Calculated properties

At the PBE level, a neutral O vacancy in scheelite LuVO4 (24 atoms/cell) (remark: doubtful) shows a highest spin magnetic moment among all atomic sites of 1.327 μ_B. According to optB88-vdW, a sheet of HfZrS4 in P2/m (1 layer) has a VBM depth below vacuum of 6.47 eV. At the PBEsol level, a (11-20) film of Y2C (about 7 Å thick, with Ti for the outermost Y) shows a DOS within ~0.2 eV of EF of 1.129 states/eV per atom, a spin polarization near the Fermi level of 9.50 % and a highest spin magnetic moment among all atomic sites of 0.331 μ_B. At the PBEsol level, In on the Si site (site 2 of 3) in ordered Ge1.5Si1.5N4 in Pm, No. 6 (1/6 substitution) shows an a-axis lattice constant of 7.937 Å, a b lattice parameter of 3.048 Å, a c-axis length of 8.058 Å, an average bond length at the dopant site (4 nearest neighbors) of 2.014 Å and a change in average atomic volume of 4.878 %. When undoped LiNbO3 (R3c) is measured, the optical gap is 3.8 eV (single crystal, onset of fundamental absorption, approximate). According to HSE06@PBE, N on the O site in rhombohedral LiNbO3 in R3c, No. 161 (1/24 substitution) has a theoretical maximum bandgap in the neighbourhood of the Fermi energy of 1.999 eV, a theoretical HOMO-LUMO energy gap ΔEHL of 1.982 eV, a total spin moment per cell of 1 μ_B and a highest spin magnetic moment among all atomic sites of 0.271 μ_B. According to TASK, Bi substituting for Sn (site 2 of 2) in Sn2GeSiO8 in Cmm2 (1 in 4) (remark: doubtful: the moment doesn't fit the electron count, so bands are partly filled on this k-mesh) has a total spin moment per cell of 0.500 μ_B and a highest spin magnetic moment among all atomic sites of 0.115 μ_B. At the HSE06 level, a nanosheet of TaS2 shows a theoretical energy band gap of 0.00 eV. At the PBEsol level, MnAs2O6 in P-31m, No. 162 shows a highest spin magnetic moment among all atomic sites of 4.396 μ_B. According to r2SCAN, LaLuY2O6 in Cm, No. 8 has a minimum distance between any two atoms of 2.193 Å. At the HSE06@PBE level, a neutral O vacancy (next to 1 As and 1 Si) in As2Si3O9 in P63/m (28-atom cell) shows a theoretical maximum bandgap in the neighbourhood of the Fermi energy of 4.745 eV and a theoretical HOMO-LUMO energy gap ΔEHL of 4.745 eV. At the PW91 level, S substituting for P in B6P in R-3m (1 in 4) shows a total spin moment per cell of 0.970 μ_B and a highest spin magnetic moment among all atomic sites of 0.261 μ_B. Measurements on AlN (2H, P63mc) find a band gap of 6.2 eV (direct). At the mBJ level, B1 AlN shows a theoretical maximum bandgap in the neighbourhood of the Fermi energy of 5.559 eV and a theoretical HOMO-LUMO energy gap ΔEHL of 5.559 eV.